compound, space group, system, method, result
BaMg(SeO4)2, "R-3, No. 148", -, r2SCAN, formation energy per atom -1.7 eV per atom
Zr4NiIr, "I422, No. 97", -, r2SCAN, unscreened Drude plasma frequency ħω_p 3.03 eV; lowest principal unscreened plasma frequency 2.84 eV; energy of the lowest-lying plasmon 16.28 eV; −Re(ε)/Im(ε) at a wavelength of 633 nm 0.17; total solar absorptance of an opaque surface 37 %; luminous transmittance of a 10 nm thick film 20 %
Zr4GaAlC2, P-6m2, -, r2SCAN, average Bader charge of Zr 1.61 e; average Bader charge of Ga -1.09 e; average Bader charge of Al -0.96 e; average Bader charge of C -2.20 e
Ca2Ni4SbAs3, P-4m2, -, r2SCAN, unscreened plasma frequency 3.74 eV; Fermi velocity vF (rms) 4.02 ×10⁵ m/s; resistivity–mean free path product (ρλ) 15.4 ×10⁻¹⁶ Ω m²; plasma frequency along the direction where it is lowest 3.25 eV; plasma frequency along the direction where it is highest 3.96 eV; ρ0λ along the best axis 13.6 ×10⁻¹⁶ Ω m²
Rh4Ge3Sb, "Pm, No. 6", -, r2SCAN, rhodium 4d occupation number per atom 8.4; barycentre of the filled part of the Rh 4d band referenced to the Fermi energy -2.67 eV; germanium 4s occupation number per atom 1.4; barycentre of the filled part of the Ge 4s band referenced to the Fermi energy -8.88 eV; germanium 4p occupation number per atom 2.6; barycentre of the filled part of the Ge 4p band referenced to the Fermi energy -3.60 eV
GeIrS3, "P21/m, No. 11", -, r2SCAN+rVV10, "ε″ (interband, 0.5 eV) 3.8; ε″ (interband, 0.75 eV) 7.5; ε″ (interband, 1 eV) 8.2; ε″ (interband, 1.25 eV) 11; ε″ (interband, 1.5 eV) 10; ε″ (interband, 2 eV) 11"
C8H12N2NiO4S2, "P21, No. 4", -, r2SCAN+rVV10, formation energy per atom -0.4 eV per atom
Ni15GaAl4, "P4/mmm, No. 123", -, r2SCAN, formation energy per atom -0.4 eV per atom
Mg2P2Se6, "R-3, No. 148", -, r2SCAN+rVV10, G-modulus 18.4 GPa; E 45.2 GPa; Poisson ratio (ν) 0.23; D_calc 4.06 g/cm³; hydrostatic bulk modulus 22.7 GPa; universal anisotropy index A^U 3.6
WPdB, "Cmcm, No. 63", -, r2SCAN, "ε″ (interband, 3 eV) 17; ε″ (interband, 5 eV) 8.1"
SnRuSe, "P21/c, No. 14", 119Sn Mössbauer spectroscopy, r2SCAN, chemical isomer shift of tin relative to SnO2 or CaSnO3 2.23 mm/s; tin quadrupole splitting Δ -2.38 mm/s; EFG Vzz (Sn) 28.1 ×10²¹ V/m²; asymmetry parameter η of the Sn EFG tensor 0.36
Sc2Fe2CP2, "C2/m, No. 12", -, r2SCAN, average Bader charge of Sc 1.63 e; average Bader charge of Fe 0.22 e; average Bader charge of C -1.47 e; average Bader charge of P -1.12 e
PtTi3N2, P63/mmc, -, r2SCAN, shortest Ti–N bond length 2.06 Å; shortest Pt–Ti bond length 2.75 Å
Rb4La3CeSe8, R-3m, -, r2SCAN+rVV10, shortest Ce–Se bond length 3.01 Å; shortest La–Se bond length 3.03 Å; shortest Rb–Se bond length 3.45 Å
SrLaMnTiO6, "P1, No. 1", -, r2SCAN+U shifted to the HSE06 gap, long-wavelength refractive index 2.21; optical dielectric constant 4.88; refractive index at 589 nm 2.31; long-wavelength Δn 0.033; birefringence Δn at 589 nm 0.041; Abbe's number 13
La2Ir4ZnSi3, "P-4m2, No. 115", -, r2SCAN, cell volume per atom 18 Å³/atom
TaFe3B2, "P6/mmm, No. 191", -, r2SCAN, "ε″ (interband, 0.5 eV) 79; ε″ (interband, 0.75 eV) 83; ε″ (interband, 1 eV) 57; ε″ (interband, 1.25 eV) 43; ε″ (interband, 1.5 eV) 31; ε″ (interband, 2 eV) 19"
Sr3Ga3Ge2SbO14, "P321, No. 150", -, r2SCAN shifted to the HSE06 gap, long-wavelength refractive index 1.76; optical dielectric constant 3.11; refractive index at 589 nm 1.79; long-wavelength Δn 0.033; birefringence Δn at 589 nm 0.034; Abbe's number 49
ScMg2Ag8, C2/m, -, r2SCAN, average Bader charge of Sc 1.60 e; average Bader charge of Mg 1.55 e; average Bader charge of Ag -0.59 e
Fe2RhIr, "P4/mmm, No. 123", -, r2SCAN, iron 3d occupation number per atom 6.4; barycentre of the filled part of the Fe 3d band referenced to the Fermi energy -4.13 eV; rhodium 4d occupation number per atom 8.4; barycentre of the filled part of the Rh 4d band referenced to the Fermi energy -3.27 eV; iridium 5d occupation number per atom 8.1; barycentre of the filled part of the Ir 5d band referenced to the Fermi energy -3.65 eV
yttrium oxyborate (Y3BO6), "Cmc21, No. 36", -, r2SCAN, hole effective mass along [001] 0.68 mₑ; hole effective mass along b 5.3 mₑ; hole effective mass along the a axis 8.9 mₑ
PtGaF6, "P-1, No. 2", -, r2SCAN, EFG Vzz (Ga) -8.64 ×10²¹ V/m²; asymmetry parameter η of the Ga EFG tensor 0.07; Ga quadrupolar coupling magnitude 35.7 MHz; maximum gallium nuclear quadrupole resonance (NQR) frequency 17.9 MHz
BaSrGeO4, "P21/m, No. 11", -, r2SCAN, oxygen 2p occupation number per atom 5.2; VBM-referenced center of mass of the occupied O 2p partial DOS -1.44 eV
Hf2Ta2Rh, I4/mmm, -, r2SCAN, EFG Vzz (Hf) -2.09 ×10²¹ V/m²; asymmetry parameter η of the Hf EFG tensor 0.00; Hf quadrupolar coupling magnitude 170 MHz; maximum hafnium nuclear quadrupole resonance (NQR) frequency 36.5 MHz; EFG Vzz (Ta) 20.4 ×10²¹ V/m²; asymmetry parameter η of the Ta EFG tensor 0.00
TaTeBr9, "P21/m, No. 11", -, r2SCAN+rVV10 shifted to the HSE06 gap, refractive index n at 5° from [100] (λ = 589 nm) 2.46; refractive index at 589 nm for light polarized along b 2.48; n(589 nm) nearly ⊥ ab 2.55
La2Ag6Al3, "P-62m, No. 189", -, r2SCAN, EFG Vzz (La) -1.57 ×10²¹ V/m²; asymmetry parameter η of the La EFG tensor 0.00; La quadrupolar coupling magnitude 7.84 MHz; maximum lanthanum nuclear quadrupole resonance (NQR) frequency 1.68 MHz; EFG Vzz (Al) -0.56 ×10²¹ V/m²; asymmetry parameter η of the Al EFG tensor 0.18
La3CoAg, "C2/m, No. 12", -, r2SCAN, energy width ΔE of the hyperbolic window 0.00 eV; avg. Im ε_inter for λ from 800 to 2500 nm 47
IrAu2Zn8, "Immm, No. 71", -, r2SCAN, bulk modulus B0 123 GPa
Ho6Zn23, "Fm-3m, No. 225", -, r2SCAN, formation energy per atom -0.4 eV per atom
PdAu2F8, "C2/m, No. 12", -, r2SCAN+rVV10, average Bader charge of Pd 1.77 e; average Bader charge of Au 1.34 e; average Bader charge of F -0.56 e
Y2SnTe, "I41/amd, No. 141", -, r2SCAN+rVV10, formation energy per atom -1.3 eV per atom
RhIrPt2, "Pmm2, No. 25", -, r2SCAN, L* 91; CIELAB a* 0.00; colour coordinate b* 2; chroma in the CIE L*a*b* colour space 2